compound; space group; method; cell volume per atom [A^3/atom]
ClCs2I; R-3m; DFT (LDA); 44.6